Calculated properties

[PBEsol] rhombohedral ZrGe2N4 (R3m): electron band mass = 0.15 m₀
[PBE] Sc3AlN4 (Pm), +2% uniaxial strain along [100]: electron band mass = 0.70 m₀
[LDA] orthorhombic Li3PSeS3 (Ama2) (remark: doubtful): electron band mass = 1.02 m₀
[revTPSS] orthorhombic SnSi3O8 (Cmmm), on the lattice of GeSi3O8: electron band mass = 0.38 m₀
[PBEsol] baddeleyite-type TaNO: electron band mass = 0.79 m₀
[PBE] trigonal K3Cl2Br (P-3m1), +1% biaxial strain in the (0001) plane: electron band mass = 0.38 m₀
[LDA] cubic perovskite CaHfO3 (Pm-3m), at 6 GPa: electron band mass = 0.46 m₀
[GFN1-xTB (tight binding)] titanium dioxide-II, +1% biaxial strain in the (100) plane (remark: doubtful): electron band mass = 4.35 m₀ [experiment: unstrained TiO2 (anatase, I41/amd): electron mass 1 m_e (approximate)]
[LDA] In2GaYN4 (Pm), -1% uniaxial strain along [001]: electron band mass = 0.12 m₀
[r²SCAN] trigonal AlBNP (P3m1), -3% biaxial strain in the (0001) plane, other dimensions held: electron band mass = 0.41 m₀
[PBE] YScGa4N6 (Cm), +1.2% biaxial strain in the (001) plane: electron band mass = 0.41 m₀
[PBEsol] cubic BST50 (BaSrTi2O6) (Fm-3m), at 20 GPa: electron band mass = 0.51 m₀
[PBE] monoclinic lithium zirconate, -1.5% biaxial strain in the (001) plane: electron band mass = 0.76 m₀
[PBE] tetragonal Ti2CaSrO6 (P4/mmm), on the lattice of SrCaHf2O6: electron band mass = 0.64 m₀
[r2SCAN+D3(BJ)] trigonal Zn2PBr (P3m1) (remark: doubtful: the gap is so narrow that the bands may be inverted): electron band mass = 0.22 m₀
[PBE] alpha-tin selenide (Pnma): electron band mass = 0.15 m₀
[revTPSS] ilmenite-type LiTaO3 (R-3): electron band mass = 2.72 m₀
[PBEsol] tetragonal Zr2PbSrO6 (I-42m), -3% biaxial strain in the (001) plane: electron band mass = 0.50 m₀
[PBE+D3(BJ)] hexagonal GaInS2 (P63mc), +1.5% biaxial strain in the (0001) plane: electron band mass = 0.15 m₀
[PBEsol] tetragonal Sn2Hf4SiGeO16 (P-4m2): electron band mass = 0.47 m₀
[AM05] cubic BiBa2ScO6 (Fm-3m), P4/mmm order with 100% unlike pairs (remark: doubtful): electron band mass = 0.53 m₀
[rev-vdW-DF2] orthorhombic Mo2SSe3 (Imm2), +2% biaxial strain in the (010) plane: electron band mass = 0.66 m₀
[PBEsol] Mg3ZnSe4 (P3m1): electron band mass = 0.16 m₀
[GLLB-SC] Al4PAs3 (Cm), -2.25% biaxial strain in the (001) plane, other dimensions held: electron band mass = 0.34 m₀
[r²SCAN] monoclinic Zn5PbS3Se3 (Cm): electron band mass = 0.23 m₀
[PBEsol] orthorhombic NbTaS5 (Pmm2): electron band mass = 0.75 m₀
[PBEsol] orthorhombic CuNaCl2 (Amm2): electron band mass = 0.29 m₀
[RPBE] trigonal Y2S2Se (P-3m1): electron band mass = 0.91 m₀
[PBEsol] monoclinic Mo3WS3Te5 (Pm): electron band mass = 0.67 m₀
[r²SCAN] boron nitride (BN), sheet: electron band mass = 0.94 m₀
[PBEsol] rhombohedral cadmium metastannate (CdSnO3) (R32): electron band mass = 0.15 m₀
[PBEsol] HfTi3O8 (C2/m), +1.5% uniaxial strain along [010] (remark: doubtful): electron band mass = 0.90 m₀